First-principles data

| Formula | Symmetry | Case | Method | Remark | Result |
|---|---|---|---|---|---|
| TiSi (titanium monosilicide) | Pnma | Cu solute, rich limits set by the pure elements or spontaneous vacancies, ignoring other compounds | optB86b-vdW on r²SCAN geometries | not checked against measurements | equilibrium activation energy for diffusion by the interstitial mechanism, relative to its most stable site (Ti-rich limit) 4.88 eV; equilibrium activation energy for diffusion by the interstitial mechanism, relative to its most stable site (Si-rich limit) 3.33 eV |
| RhAl (rhodium aluminide) | Pm-3m | vacancy-mediated migration of Fe, on Rh's site, paired with a vacancy of Rh | PBEsol on r²SCAN geometries | not checked against measurements; an upper bound; activation energies built on it missed their lab check | migration barrier in all three dimensions 3.91 eV; highest transition-state energy among the impurity hops, referenced to the ground-state impurity–vacancy complex 3.75 eV |
| fluorinated monoclinic HfO2(001), with 7.6 bridging F per nm² | - | Cl atom (in Cl3Si; bonded to Si; one of 2 alike) of reacted SiCl4 (split into Cl3Si (on Hf and O) and Cl (on Hf)), coverage 0.95 per nm² | PBEsol ΔSCF on r²SCAN+rVV10 geometries | not checked against measurements; one of several forms of this termination; the surface is metastable, as it has a lower form; other products may be lower | Cl 2p3/2 core-level shift (CLS) from the line of Cl bound to Si in gas-phase SiCl4 -1.13 eV |
| gaseous AlCl(OH)2 | - | name: chlorodihydroxoaluminium | binary-encounter-Bethe (BEB) theory on G0W0 levels//ωB97X-D3(BJ) | this method missed its lab check | peak total electron-impact ionisation cross-section 9.65 Å² |
| amorphous Ga2O3 | - | Ga atom (with a share of the trapped electrons; neighbours O at 1.88, 1.92 and 1.93 Å; nearest metal Ga at 2.78 Å; 1.42 Å from the defect) at an O vacancy (charge 0; the missing O was bonded to 3 Ga; nearest metals Ga at 1.4 Å, Ga at 1.7 Å, Ga at 2.5 Å, Ga at 3.3 Å and Ga at 3.4 Å) | HSE06 ΔSCF on r²SCAN geometries | not checked against measurements; a learned potential made the glass | Ga 2p BE shift vs. mean Ga BE of the defect-free film -0.37 eV |
| silanol-terminated SiO2 (α-cristobalite, (101) face) with 4.9 single ≡Si–OH sites per nm² | - | O atom (in C8H24N4O3Ta; bonded to H and O) of the adsorbed product of the step O-Ta(NMe2)4* + O3 → O-Ta(NMe2)3(NMeCH2-OOOH)* (earlier: Ta(NMe2)5 binds at O-H and loses NMe2 as HNMe2), coverage 0.61 per nm² | r²SCAN ΔSCF on r²SCAN+rVV10 geometries | its lab check passed, but had no case like this; the product may have lower forms | O 1s CLS in the initial-state approximation, relative to the substrate peak 1.81 eV |
| Rh (rhodium metal) | Fm-3m | ledge along [001] on the (110)-oriented surface, unreconstructed, one layer high, from the vicinal (650) surface with terraces 14.7 Å wide | PBEsol | the same calculation in r2SCAN+rVV10 missed its lab check; not converged with the slab's thickness or the k-mesh | step energy per repeat unit along the edge 288 meV; step line energy 76.4 meV/Å |
| elementary step HCOOH* → CHOH* + O* on C6H6-covered Mo(321) with 1.2 preadsorbed C6H6 per nm² | - | 1.67 nm² cell | harmonic transition-state theory on RPBE//rev-vdW-DF2 | - | log10 k_f(200 °C) in s⁻¹ 2.5; log10 k_f(300 °C) in s⁻¹ 4.3; log10 k_f(400 °C) in s⁻¹ 5.6; log10 of the backward rate constant in site⁻¹ s⁻¹ at 300 °C and unit coverages -5.8 |
| interstitial Au atom in organosilicate glass (SiCOH) with a single methyl group per Si | - | charge +2, Fermi level at mid-gap, mean over cells' lowest sites | PBEsol on r²SCAN geometries | not checked against measurements; the glass is a bond-switching model | heat of solution relative to bulk Au 6.94 eV; solution energy with a gas-phase Au atom as reference 3.20 eV |
| Y-Ta co-doped Pbcn Hf0.5Zr0.5O2 (6.25 cat.% Y, 6.25 cat.% Ta) | - | clamped to the polar phase's (001) plane at -2% biaxial strain, in its own lowest orientation, one quasi-random Hf14Zr14Y2Ta2O64 cell | HSE06 on r²SCAN+rVV10 geometries | not checked against measurements | energy of the highest filled state with respect to the polar Pca2_1 film's, with the anions as the alignment reference -0.37 eV; E_CBM − E_CBM(polar Pca21 film), aligned at the anions 0.15 eV |
| rock-salt AlN co-doped with 25 at.% Mg and 25 at.% Zr (cation basis) | - | stress-free, one quasi-random Al24Mg12Zr12N48 cell | HSE06 on r²SCAN+rVV10 geometries | the same calculation in r2SCAN+rVV10 missed its lab check | E − E_wz -79.6 meV per formula unit |
| galena (lead(II) sulfide) | - | Ba(Pb) | HSE06 | this method missed its lab check | stable dopant charge state q (the only one) 0.00 e |
| Br-adsorbed Ir(100) (θ = 13.6 Br/nm², initially adsorbate-free surface) | - | reaction Br(g) → Br(surface), 1.18 nm² cell | rev-vdW-DF2//r²SCAN+rVV10 | r2SCAN+rVV10 missed its lab check; a rebuilt layer, which a real surface needn't reach | cumulative average reaction energy up to this coverage, starting from zero -2.40 eV |
| substitutional tungsten (W_Zn) with additional hydrogen near the a-Al2O3/a-InGaZn4O7 heterointerface | - | 0.0 Å into the amorphous Al2O3 from interface 1 | r2SCAN | one site in one model; one charge is only metastable; the glass itself may hold the carrier; the passivant doesn't stay bonded at the defect; its depth differs with its charge; the same calculation in HSE06 missed its lab check | ε(+4/+3) − E_VBM, a-InGaZn4O7 1.33 eV |
| W (tungsten) | Im-3m | freestanding 1.12 nm (110) film, 5 atomic layers, with 7 O atoms/nm² adsorbed in an ordered layer on the top face, 300 K, current along [1-1-1] | PBEsol on rescaled r²SCAN geometries | not checked against measurements | G_ball/W (ΔE_F = -0.2 eV) 11.5 G₀/nm; G_ball/W (ΔE_F = -0.1 eV) 11.6 G₀/nm; G_ball/W (ΔE_F = +0.1 eV) 13.6 G₀/nm; G_ball/W (ΔE_F = +0.2 eV) 13.7 G₀/nm |
| MgO | Fm-3m | Pd on Mg's site, charge -1, spin 1/2, about D4h symmetry, nucleus: Mg with 6 O at 1.92 to 2.13 Å, 4.3 Å from the atom with the most spin, mean of 2 alike | r²SCAN on HSE06 geometries | the isotropic part lacks core polarization | ²⁵Mg isotropic hyperfine coupling constant 0.67 MHz; ²⁵Mg axial hyperfine parameter b (A∥ = a + 2b) -0.02 MHz |